With rev-vdW-DF2, we obtain for an adlayer of Cp on Co/Si-terminated CoSi2(110) (cell cross-section 1.62 nm^2) (remark: not checked against measurements) a mean reaction energy per adsorbate for forming the adlayer from CH4(g) and H2(g), at 0.6 nm⁻² of 5.06 eV, a mean reaction energy per adsorbate for forming the adlayer from CH4(g) and H2(g), at 1.2 nm⁻² of 4.88 eV, a mean reaction energy per adsorbate for forming the adlayer from CH4(g) and H2(g), at 1.9 nm⁻² of 4.90 eV, a mean reaction energy per adsorbate for forming the adlayer from CH4(g) and H2(g), at 2.5 nm⁻² of 5.03 eV, a mean reaction energy per adsorbate for forming the adlayer from CH4(g) and H2(g), at 3.7 nm⁻² of 5.46 eV and a mean reaction energy per adsorbate for forming the adlayer from CH4(g) and H2(g), at 4.9 nm⁻² of 5.78 eV.

Calculations on O-covered Ru(0001) surface (atomic O adlayer) (cell cross-section 1.02 nm^2) with r2SCAN+rVV10//rev-vdW-DF2 yield an average formation energy per adsorbate at a coverage of 1.0 nm⁻², relative to gas-phase O2 of -3.20 eV, an average formation energy per adsorbate at a coverage of 3.9 nm⁻², relative to gas-phase O2 of -3.17 eV, an average formation energy per adsorbate at a coverage of 5.9 nm⁻², relative to gas-phase O2 of -2.97 eV, an average formation energy per adsorbate at a coverage of 7.9 nm⁻², relative to gas-phase O2 of -2.85 eV, an average formation energy per adsorbate at a coverage of 9.8 nm⁻², relative to gas-phase O2 of -2.72 eV and an average formation energy per adsorbate at a coverage of 11.8 nm⁻², relative to gas-phase O2 of -2.62 eV.

With optB88-vdW//rev-vdW-DF2, we obtain for an adlayer of SiF on Si-terminated NbSi2(10-12) (1.53 nm² cell) (remark: not checked against measurements; the surface itself rearranges; at best metastable in rev-vdW-DF2; lies above a mixture of thinner and denser layers in rev-vdW-DF2) an average formation energy per adsorbate at a coverage of 12.4 nm⁻², relative to gas-phase HF, SiH4 and H2 of -1.16 eV.

Calculations on Cl adatoms on the Si-terminated (011) surface of PtSi (axes b < a < c) (cell cross-section 1.58 nm^2) with rev-vdW-DF2 (remark: not checked against measurements; the surface itself rearranges) yield an average formation energy per adsorbate at a coverage of 10.1 nm⁻², relative to gas-phase Cl2 of -1.72 eV.

Calculations on an atomic N adlayer on the Si/Ti-terminated C54-TiSi2(131) surface (a < b < c) (cell cross-section 1.11 nm^2) with rev-vdW-DF2 (remark: not checked against measurements; the surface itself rearranges; lies above a mixture of thinner and denser layers in rev-vdW-DF2; may be far too high, as forms that rebuild the surface were set aside) yield an average formation energy per adsorbate at a coverage of 15.4 nm⁻², relative to gas-phase N2 of -1.14 eV.

With rev-vdW-DF2, we obtain for I/CoSi(100) adlayer system with atomic I on the mixed Co/Si termination (cell cross-section 1.17 nm^2) (remark: not checked against measurements) an average formation energy per adsorbate at a coverage of 6.0 nm⁻², relative to gas-phase I2 of -1.43 eV, an average formation energy per adsorbate at a coverage of 6.8 nm⁻², relative to gas-phase I2 of -1.29 eV and an average formation energy per adsorbate at a coverage of 8.5 nm⁻², relative to gas-phase I2 of -1.06 eV.

Calculations on OH adsorbed on Al-terminated θ-CuAl2(001) (cell cross-section 1.46 nm^2) with r2SCAN+rVV10//rev-vdW-DF2 (remark: not checked against measurements; the surface itself rearranges; at best metastable in rev-vdW-DF2; may be far too high, as forms that rebuild the surface were set aside) yield a mean reaction energy per adsorbate for forming the adlayer from H2O(g) and H2(g), at 16.4 nm⁻² of -1.47 eV.

Calculations on I/RhSi(011) with Si termination (MnP-type, b < a < c setting) (cell cross-section 1.58 nm^2) with optB88-vdW//rev-vdW-DF2 (remark: not checked against measurements; lies above a mixture of thinner and denser layers in rev-vdW-DF2) yield an average formation energy per adsorbate at a coverage of 8.2 nm⁻², relative to gas-phase I2 of -1.19 eV and an average formation energy per adsorbate at a coverage of 8.8 nm⁻², relative to gas-phase I2 of -1.11 eV.

Calculations on the Co(0001) surface covered with Me-amd ligands (1.33 nm² cell, Me-amd: N,N'-dimethylacetamidinate) with r2SCAN+rVV10//rev-vdW-DF2 (remark: not checked against measurements) yield an average formation energy per adsorbate at a coverage of 0.8 nm⁻², relative to gas-phase CH4, NH3 and H2 of 3.46 eV and an average formation energy per adsorbate at a coverage of 1.5 nm⁻², relative to gas-phase CH4, NH3 and H2 of 3.55 eV.

With RPBE//rev-vdW-DF2, we obtain for δ-Ni2Si(100) slab (cell axes b < a < c) with Ni termination and a CH3C adsorbate layer (cell cross-section 1.05 nm^2) (remark: not checked against measurements) a mean reaction energy per adsorbate for forming the adlayer from CH4(g) and H2(g), at 1.0 nm⁻² of 2.81 eV, a mean reaction energy per adsorbate for forming the adlayer from CH4(g) and H2(g), at 1.9 nm⁻² of 2.88 eV, a mean reaction energy per adsorbate for forming the adlayer from CH4(g) and H2(g), at 2.9 nm⁻² of 2.98 eV and a mean reaction energy per adsorbate for forming the adlayer from CH4(g) and H2(g), at 9.6 nm⁻² of 3.48 eV.

Calculations on H adatoms on the Si-terminated (011) surface of IrSi (axes b < a < c) (cell cross-section 1.57 nm^2) with RPBE//rev-vdW-DF2 (remark: not checked against measurements; at best metastable in rev-vdW-DF2) yield an average formation energy per adsorbate at a coverage of 20.3 nm⁻², relative to gas-phase H2 of -0.09 eV, an average formation energy per adsorbate at a coverage of 22.9 nm⁻², relative to gas-phase H2 of 0.00 eV and an average formation energy per adsorbate at a coverage of 23.5 nm⁻², relative to gas-phase H2 of 0.04 eV.

With RPBE//rev-vdW-DF2, we obtain for acetylacetonate adsorbates on molybdenum (321) (1.67 nm² cell, acac: acetylacetonate) (remark: not checked against measurements) an average formation energy per adsorbate at a coverage of 0.6 nm⁻², relative to gas-phase CH4, H2O and H2 of 4.36 eV, an average formation energy per adsorbate at a coverage of 1.2 nm⁻², relative to gas-phase CH4, H2O and H2 of 4.37 eV, an average formation energy per adsorbate at a coverage of 1.8 nm⁻², relative to gas-phase CH4, H2O and H2 of 4.29 eV, an average formation energy per adsorbate at a coverage of 2.4 nm⁻², relative to gas-phase CH4, H2O and H2 of 4.33 eV, an average formation energy per adsorbate at a coverage of 3.0 nm⁻², relative to gas-phase CH4, H2O and H2 of 4.97 eV and an average formation energy per adsorbate at a coverage of 3.6 nm⁻², relative to gas-phase CH4, H2O and H2 of 5.46 eV.

Calculations on an adlayer of CN on Al-terminated γ-TiAl(110) (1.37 nm² cell) with rev-vdW-DF2 (remark: not checked against measurements) yield an average formation energy per adsorbate at a coverage of 0.7 nm⁻², relative to gas-phase CH4, NH3 and H2 of 1.34 eV and an average formation energy per adsorbate at a coverage of 2.9 nm⁻², relative to gas-phase CH4, NH3 and H2 of 1.21 eV.

With r2SCAN+rVV10//rev-vdW-DF2, we obtain for an adlayer of atomic C on Si-terminated NiSi2(111) (1.15 nm² cell) (remark: not checked against measurements; the surface itself rearranges; lies above a mixture of thinner and denser layers in rev-vdW-DF2) a mean reaction energy per adsorbate for forming the adlayer from CH4(g) and H2(g), at 3.5 nm⁻² of 3.36 eV.

With rev-vdW-DF2, we obtain for NH on TiN(100) with mixed N/Ti termination (cell cross-section 1.07 nm^2) (remark: not checked against measurements; the surface itself rearranges) a mean reaction energy per adsorbate for forming the adlayer from NH3(g) and H2(g), at 8.4 nm⁻² of 0.91 eV and a mean reaction energy per adsorbate for forming the adlayer from NH3(g) and H2(g), at 9.3 nm⁻² of 0.95 eV.

With r2SCAN+rVV10//rev-vdW-DF2, we obtain for an adlayer of hfac on Ir(111) (1.61 nm² cell, hfac: hexafluoroacetylacetonate) (remark: not checked against measurements) an adlayer formation energy per adsorbate at 0.6 nm⁻², from H2O(g), CH4(g), HF(g) and H2(g) of 8.78 eV, an adlayer formation energy per adsorbate at 1.9 nm⁻², from H2O(g), CH4(g), HF(g) and H2(g) of 8.78 eV, an adlayer formation energy per adsorbate at 2.5 nm⁻², from H2O(g), CH4(g), HF(g) and H2(g) of 8.86 eV and an adlayer formation energy per adsorbate at 3.1 nm⁻², from H2O(g), CH4(g), HF(g) and H2(g) of 9.13 eV.